Simulation summary

We ran DFT (r2SCAN) on PbB2O4 (#66) and found that its volume is 11.2 Å³ per atom.
When CdMgSTe (I-4m2) is calculated with v2-sregTM (remark: doubtful: the average over energy may be far from the value at the Fermi level itself, and can even change the other way), the density of states within about 0.2 eV of the Fermi level is 0.061 states/eV per atom.
When TiAg (#221) is calculated with PBEsol+SOC, the density of states within about 0.2 eV of the Fermi level is 0.968 states/eV per atom, the largest spin moment on one atom is 0.684 μB and the largest orbital moment on one atom, in size is 0.003 μB.
When CuMg3O4 (#166) is calculated with MS-PBEl, the density of states within about 0.2 eV of the Fermi level is 0.517 states/eV per atom, the spin polarisation near the Fermi level is -100 % and the largest spin moment on one atom is 0.657 μB.
When Mn6S3SeTe2 (#8) (constrained to the Zn6S3SeTe2 lattice) is calculated with hybrid DFT (HSE06) (remark: doubtful: the cells may differ in a second way, such as a distortion that only some of them made, so their differences needn't come from the stated change), the largest spin moment on one atom is 4.489 μB.
We ran DFT (r2SCAN) on Sc2Ga3 (#71) (+0.5% equibiaxial strain in (100)) and found that its longest distance from Ga to its first shell of neighbours is 2.536 Å and its strain normal to the (100) plane is -0.331 %.
We ran r²SCAN+D3(BJ) on C2H6Hg2O6S2 (#15) (6 GPa) (remark: doubtful) and found that its mean electron mass is 0.71 electron masses.
We ran OFR2 on Ti4GaAlN2 (#187) and found that its density of states within about 0.2 eV of the Fermi level is 0.425 states/eV per atom.
When C38-type MnAlGe (under uniaxial strain of -1% in the [100] direction) is calculated with optB88-vdW, the net moment is 0.58 μB per atom. In the lab, unstrained MnAlGe (Cu2Sb type, P4/nmm) shows a saturation moment per atom of 0.567 μB (spontaneous moment).
We ran DFT (r2SCAN) on O (C2/m) (at 6 GPa) (remark: doubtful) and found that its hole mass (harmonic mean over directions) is 1.973 m_e.
When CdHg4Se3Te2 (Cm) is calculated with MACE-MPA-0 (machine-learned potential), the shear modulus (Hill average) is 13.63 GPa, the Young's modulus (Hill average) is 36.44 GPa, the Poisson's ratio (Hill average) is 0.337, the longitudinal speed of sound in a polycrystal is 2.815 km/s, the transverse speed of sound in a polycrystal is 1.395 km/s and the elastic Debye temperature is 144.8 K.
We ran DFT (r2SCAN) on MnPdN2 (#122) (under uniaxial strain of -3.6% in the [100] direction) and found that its volume is 11.0 Å³ per atom.
When Pt10CdIn (#65) ((001) plane strained biaxially by +1.6%, remaining dimensions unchanged) is calculated with PET-MAD-S 1.6 (machine-learned potential), the energy relative to the unstrained cell is 9.925 meV/atom and the mean in-plane stress, positive in tension is 6.017 GPa.
When Co3Ir4 (I4/mmm) is calculated with PBEsol+DMFT, the calculated band gap is 0.00 eV.
We ran PET-OMAD-S (machine-learned potential) on TiSnSe (P4/nmm) and found that its bulk modulus is 96 GPa.
When TaMoCo (#156) is calculated with MACE-MPA-0 (machine-learned potential), the lowest optical phonon at the zone centre (negative if imaginary) is 36.29 cm⁻¹.